Calculated properties

rev-vdW-DF2 predicts that BCl2 adsorbed on Co(0001) has a shortest interfacial Cl–Co bond, adsorbate Cl to surface Co of 2.48 Å, a shortest interfacial B–Co bond, adsorbate B to surface Co of 1.97 Å and an intra-adsorbate Cl–B bond length of 1.86 Å.